Calculated properties

A free-standing 3.02 nm thick (0001) film of MoP [P-6m2] (19 atomic layers, both faces P-terminated) was studied in DFT (r2SCAN) (remark: this method missed its lab check on elements' work functions), where its work function equals 5.63 eV.
the gas-phase reaction SnH3(NMe2) → SnH3 + NMe2 was studied in a collision-limit estimate on CCSD(T)//PBE0-D3(BJ) (remark: not checked against measurements), where its log10 of an upper bound on the high-pressure rate constant in s⁻¹ (200 °C) equals -9.7, its log10 of an upper bound on the high-pressure rate constant in s⁻¹ (300 °C) equals -4.8 and its log10 of an upper bound on the high-pressure rate constant in s⁻¹ (400 °C) equals -1.4.
Within HSE06 on r²SCAN geometries, an O atom (bonded to 2 In and 2 Zn; 2.80 Å from the defect) at an O vacancy (charge 0; the missing O was bonded to 1 Ga and 2 Zn; nearest metals Zn at 1.5 Å, Ga at 1.6 Å, Zn at 1.8 Å, Zn at 3.4 Å and In at 3.6 Å) in a-InGaZnO (In:Ga:Zn = 1:1:4) (remark: such values missed their lab check; a learned potential made the glass) is found to have a quadrupole coupling C_Q of ¹⁷O of 0.99 MHz.
Within hybrid DFT (HSE06), scandium-doped wurtzite AlN (25% of cation sites) with dopants filling consecutive basal planes in turn (Al<sub>36</sub>Sc<sub>12</sub>N<sub>48</sub> cell at its equilibrium lattice parameters) (remark: the same calculation in r2SCAN+rVV10 missed its lab check) is found to have an optical permittivity perpendicular to c of 4.70 and an optical permittivity along c of 4.67.
The reaction SiMe2(NMe2)2 → SiMe2(NMe2)* + NMe2* (SiMe2(NMe2)2 = bis(dimethylamino)dimethylsilane) on bare Pt(111) (1.07 nm² cell, gas at 10 Pa) was studied in transition-state theory on rev-vdW-DF2//r²SCAN+rVV10 (remark: this method missed its lab check on sticking probabilities; its electronic state is in doubt; the product can fall back, so it assumes a further step that takes 1 s; with estimated vibrations), where its log10 of the net rate per site in s⁻¹, ignoring competing reactions (150 °C) equals 1.3, its log10 of the net rate per site in s⁻¹, ignoring competing reactions (250 °C) equals 1.3, its log10 of the net rate per site in s⁻¹, ignoring competing reactions (350 °C) equals -0.8 and its log10 of the net rate per site in s⁻¹, ignoring competing reactions (450 °C) equals -3.1.
Mo(110) with adsorbed MoO(CH<sub>3</sub>)F<sub>3</sub> was studied in rev-vdW-DF2 (remark: some starts fell apart, so it may be short-lived), where its shortest bond from adsorbate Mo to surface Mo equals 2.59 Å, its shortest bond from adsorbate C to surface Mo equals 2.49 Å, its shortest bond from adsorbate H to surface Mo equals 2.05 Å, its shortest bond from adsorbate F to surface Mo equals 2.09 Å, its shortest bond from adsorbate O to surface Mo equals 2.06 Å and its Mo-C bond length within the adsorbate equals 2.17 Å.
An O atom (neighbours Ga at 1.83 Å (which has 4 O), In at 2.07 Å (5 O), In at 2.19 Å (6 O)) in amorphous In-Ga-Zn oxide (In:Ga:Zn = 5:1:6) (defect-free, quenched sample 2, 1 eV broadening, energy scale calibrated to ZnO's measured peak) was studied in r²SCAN with half a core hole (remark: such values missed their lab check; a learned potential made the glass), where its onset of the O K-edge absorption (where the cross-section reaches 0.25 Mb) equals 531.86 eV, its centroid of the O K-edge absorption (over 528 to 548 eV) equals 538.59 eV, its peak energy of the O K-edge absorption (1st of 3 peaks) equals 535.3 eV, its peak energy of the O K-edge absorption (2nd of 3 peaks) equals 536.9 eV and its peak energy of the O K-edge absorption (3rd of 3 peaks) equals 541.1 eV.
an isolated pair of neutral Mg and Zr atoms (lowest electronic state found, spin-unrestricted) was studied in scalar-relativistic r²SCAN, where its net number of unpaired spins (0.5 Å apart) equals 2, its net number of unpaired spins (0.6 Å apart) equals 0.00, its net number of unpaired spins (0.7 Å apart) equals 0.00, its net number of unpaired spins (0.8 Å apart) equals 0.00, its net number of unpaired spins (0.9 Å apart) equals 0.00 and its net number of unpaired spins (1 Å apart) equals 4.
Within harmonic transition-state theory on RPBE//rev-vdW-DF2, adsorbed MoI<sub>2</sub> + adsorbed H → adsorbed MoI + adsorbed HI on Si-terminated tetragonal MoSi<sub>2</sub>(112) (remark: the saddle has no imaginary mode on a rigid slab) is found to have a log10 of the forward rate constant in s⁻¹ (200 °C, per site at unit coverages) of -6.0, a log10 of the forward rate constant in s⁻¹ (300 °C, per site at unit coverages) of -2.7, a log10 of the forward rate constant in s⁻¹ (400 °C, per site at unit coverages) of -0.3 and a log10 of the backward rate constant in s⁻¹ (300 °C, per site at unit coverages) of 11.8.
the elementary step hfac* → CF<sub>3</sub>C(O)CC(CF<sub>3</sub>)O* + H* over Ir(211) (hfac: hexafluoroacetylacetonate) was studied in rev-vdW-DF2, where its C-H distance in the transition state (breaking bond) equals 1.44 Å, its magnitude of the transition state's imaginary frequency (rigid slab) equals 664 cm-1, its net Bader charge on the adsorbate in the transition state equals -0.70 e and its zero-point correction to the forward barrier equals -0.12 eV.
gaseous MoCl2(OH) (name: dichloro(hydroxo)molybdenum) was studied in ωB97X-D3(BJ), where its Hirshfeld charge on the Mo atom equals 0.61 e, its Hirshfeld charge on each Cl atom equals -0.23 e, its Hirshfeld charge on the hydroxo ligand equals -0.16 e, its Hirshfeld spin population on the Mo atom equals 2.69, its Hirshfeld spin population on each Cl atom equals 0.11 and its Hirshfeld spin population on the hydroxo ligand equals 0.08.
a regular Si-O bond near the interface of SiO2 on Si0.75Ge0.25(001) strained to Si (0.6 Å into the Si0.75Ge0.25 from interface 1, total charge 0, reaction: Si-O + H2O → Si-OH + H-O) was studied in DFT (r2SCAN) (remark: one path at one site in one model; the products have a lower arrangement; only H's modes are counted; not checked against measurements), where its zero-point correction to the forward barrier (with hydrogen) equals -0.146 eV, its zero-point correction to the forward barrier (with deuterium) equals -0.104 eV, its zero-point correction to the reverse barrier (with hydrogen) equals -0.125 eV, its zero-point correction to the reverse barrier (with deuterium) equals -0.088 eV, its zero-point correction to the reaction energy (with hydrogen) equals -0.022 eV and its zero-point correction to the reaction energy (with deuterium) equals -0.015 eV.
A C atom (in CO; bonded to O, and to 2 W of the surface) of reacted CoCp(CO)2 (split into C6H5CoO (on W) and CO (on W)) on bare W(110) (coverage 0.88 per nm²) was studied in RPBE ΔSCF on r²SCAN+rVV10 geometries (remark: its lab check passed, but had no case like this; other products may be lower), where its core-level C 1s binding energy (from the Fermi level, calibrated to one measured line) equals 285.07 eV.
gaseous RuF(CO)3 (name: tricarbonylfluororuthenium) was studied in ωB97M-V//ωB97X-D3(BJ), where its change in the cation's energy on relaxing from the neutral's geometry equals -1.15 eV and its change in the anion's energy on relaxing from the neutral's geometry equals -0.25 eV.
An H atom (neighbours In at 1.88 Å (which has 5 O), In at 1.96 Å (5 O); nearest O at 2.54 and 2.58 Å; H at 2.28 Å) at an O vacancy holding two H (charge 0; as two H on metals; the missing O was bonded to 3 In and 1 Ga; nearest metals Ga at 1.9 Å, In at 2.2 Å, In at 2.3 Å, In at 2.5 Å and In at 3.4 Å) in a-InGaO (In:Ga = 2:1) was studied in HSE06 on r²SCAN geometries (remark: such values missed their lab check, which had only other elements; a learned potential made the glass), where its quadrupole coupling C_Q of ²H equals 0.044 MHz and its field-gradient asymmetry η equals 0.66.
Within LAK ΔSCF on r²SCAN geometries, an O atom (neighbours Zn at 1.94 Å (which has 3 O), In at 2.07 Å (6 O), In at 2.10 Å (5 O); 2.61 Å from the defect) at interstitial H (charge -1; as H on metal; nearest metals Zn at 1.8 Å, In at 1.9 Å, Zn at 2.5 Å, Ga at 2.8 Å and In at 3.1 Å) in low-density non-crystalline InGaZnO<sub>4</sub> (mass density 5.53 g/cm³) (remark: not checked against measurements; a learned potential made the glass; usually not the lowest form at this charge; without the cell's charged background, about 0.2 eV higher per unit of positive charge) is found to have a core-level O 1s binding-energy shift (relative to its element's mean in the defect-free film) of -0.79 eV.
the reaction Al(CH<sub>3</sub>)<sub>2</sub>Cl<sub>2</sub>* + Rh(PF<sub>3</sub>)<sub>2</sub>* → Rh(CH<sub>3</sub>)(PF<sub>3</sub>)<sub>2</sub>* + Al(CH<sub>3</sub>)Cl<sub>2</sub>* on the Al/Rh-terminated RhAl(110) surface was studied in RPBE//rev-vdW-DF2, where its activation barrier from the separately adsorbed reactants equals 1.59 eV.
the reaction AlCpI2* → AlI2* + (Cp)* on Al/Sc-terminated Al3Sc(111) was studied in harmonic transition-state theory on RPBE//rev-vdW-DF2, where its log10 of the forward rate constant in s⁻¹ (200 °C) equals 11.0, its log10 of the forward rate constant in s⁻¹ (300 °C) equals 11.3, its log10 of the forward rate constant in s⁻¹ (400 °C) equals 11.5, its log10 of the backward rate constant in s⁻¹ (300 °C, per site at unit coverages) equals 7.5 and its log10 of the reaction probability per collision from the gas (300 °C) equals 0.0.
Within B3LYP-D4/C-PCM, the first activated complex formed as HF splits the silicon–germanium bond of SiHF<sub>2</sub>-GeH<sub>3</sub> (a cluster mimicking SiGe) in aqueous solution (3 further explicit waters, etchant at 1 mol/L, associative path; at this point: Si-F forms and H transfer) is found to have a Si-Ge distance (bond to the leaving group) of 2.382 Å, a magnitude of the imaginary frequency of 133 cm-1, a Si-F distance (forming bond) of 2.431 Å and an angle between the forming bond and the bond to the leaving group of 79 degrees.
the (2×1)-reconstructed Si<sub>0.5</sub>Ge<sub>0.5</sub>(100) surface with every dimer atom capped by a single H, after adsorbing 19.6 × 10¹⁴ O atoms/cm² (1.23 nm² surface cell) was studied in HSE06//r²SCAN+rVV10 (remark: a rebuilt layer, which a real surface needn't reach; one random arrangement of the alloy; r2SCAN+rVV10 missed its lab check on level shifts), where its highest occupied level of the slab's upper half (relative to vacuum) equals -5.38 eV and its lowest unoccupied level of the slab's upper half (relative to vacuum) equals -3.48 eV.
Ru(cyclo[CCHCHCHCHCH])(chd) adsorbed on Ru(10-11) (chd: 1,3-cyclohexadiene) was studied in r²SCAN+rVV10//rev-vdW-DF2 (remark: the same calculation in rev-vdW-DF2 missed its lab check), where its formation energy (against Ru(s), CH4(g) and H2(g)) equals 10.44 eV.
Within r²SCAN on r²SCAN+rVV10 geometries, a surface O atom (bonded to 3 Al; 3.0 Å below the adsorbate-free surface's top heavy atom) beside reacted HI (split into I (with no bond to the surface) and H (on O)) on amorphous Al<sub>2</sub>O<sub>3</sub> with 7.2 OH groups/nm² (surface coverage 0.90 nm⁻²) (remark: one small patch, and a learned potential made the glass; the surface is metastable, as it has a lower form; other products may be lower) is found to have a Bader charge of O (ground state) of -1.66 e and a Bader charge of O (with the core hole, counting its charge) of -0.93 e.
An F atom (bonded to Ta of the surface) of reacted HF (split into F (on Ta) and H (on Ta)) on bare cubic TaN(100), distorted (coverage 0.65 per nm²) was studied in r²SCAN ΔSCF on r²SCAN+rVV10 geometries (remark: its lab check passed, but had no case like this; the thin slab distorts; the surface is metastable, as it has a lower form; the slab is probably too thin, so it may be 0.4 eV off; other products may be lower), where its core-level F 1s binding energy (from the Fermi level, calibrated to one measured line) equals 684.29 eV.
Within rev-vdW-DF2 on r²SCAN+rVV10 geometries, one NO molecule on free-standing pristine hexagonal bilayer SiO2 (in its well within the opening) is found to have a net spin moment of 1 μB.
Within r²SCAN+rVV10, the reaction SiH2* → Si* + H2(g) (elimination from an adsorbed fragment; the group's H leaves with one of its own H atoms) bridging the two atoms of one dimer (Si and Si) on otherwise adsorbate-free Si(001)-(2×1) (2.36 nm² surface cell) (remark: not checked against measurements; a higher saddle may lie on the way) is found to have an activation barrier of 1.78 eV, a reverse barrier (from the adsorbed products) of 0.09 eV and an overall barrier (largest rise from any state to a later one, desorption included) of 1.78 eV.
Within rev-vdW-DF2, pseudomorphic titanium on niobium (110) (remark: the same calculation in r2SCAN+rVV10 missed its lab check on wetting) is found to have an energy per atom to add monolayer 1 from the unstrained bulk metal (negative if it wets) of -0.08 eV, an energy per atom to add monolayer 2 from the unstrained bulk metal of -0.02 eV, an energy per atom to add monolayer 3 from the unstrained bulk metal of 0.07 eV, a change in surface energy from the first monolayer, against the bulk metal of -0.18 J/m², a binding energy per atom of the first monolayer against free atoms (positive if bound) of 5.47 eV and an energy per atom to bury the first monolayer under the substrate's top layer of 0.15 eV.
Within rev-vdW-DF2, CH<sub>3</sub>CH(O)CH<sub>2</sub>NC adsorbed on δ-Ni<sub>2</sub>Si(100) (b < a < c setting) with Ni termination (remark: this method missed its lab check) is found to have a formation energy (against CH4(g), NH3(g), H2O(g) and H2(g)) of 3.81 eV.
tetragonal (P42/nmc) Hf0.5Zr0.5O2 with Ni on 6.25% of the cation sites and compensating vacancies on 3.12% of the O sites (stress-free, one quasi-random Hf15Zr15Ni2O62 cell) was studied in HSE06 on r²SCAN+rVV10 geometries (remark: not checked against measurements), where its calculated band gap (counting any defect levels) equals 4.94 eV.
An O atom (bonded to 1 In and 2 Ga; 3.37 Å from the defect) at an O vacancy holding one H (charge -1; as H on metal; the missing O was bonded to 2 In and 1 Ga; nearest metals Ga at 1.8 Å, In at 1.8 Å, In at 2.0 Å, Ga at 3.2 Å and Ga at 3.2 Å) in a-InGaZnO (In:Ga:Zn = 1:3:2) was studied in LAK on r²SCAN geometries (remark: such values missed their lab check; a learned potential made the glass; it may ionize in a larger cell; metals trap two of the electrons, and in HSE06 such forms are almost never as stable as charge +1), where its quadrupole coupling C_Q of ¹⁷O equals 4.13 MHz.
Within r²SCAN+rVV10, wurtzite AlN alloyed with Lu at 33.3% of the cation sites ((0001)-oriented film at -1% biaxial strain, single Al<sub>32</sub>Lu<sub>16</sub>N<sub>48</sub> special quasirandom structure) is found to have a density of 6.238 g/cm³, an effective polar phonon frequency (perpendicular to c) of 591 cm-1 and an effective polar phonon frequency (along c) of 502 cm-1.
electron ionization of gaseous AlCl(OH) with neutral loss of AlCl to leave OH⁺ and 2 free electrons was studied in B2GP-PLYP-D3(BJ)//ωB97X-D3(BJ) (remark: not checked against measurements), where its thermochemical threshold energy at 0 K equals 16.35 eV.
Within B2GP-PLYP-D3(BJ)//ωB97X-D3(BJ), the gas-phase dissociative ionization e⁻ + CHCl=CHCl → CHClCCl⁺ + H + 2 e⁻ (parent molecule: (Z)-1,2-dichloroethylene) (remark: this method's mean absolute error is over its lab check's limit) is found to have a thermochemical threshold energy at 0 K of 13.22 eV.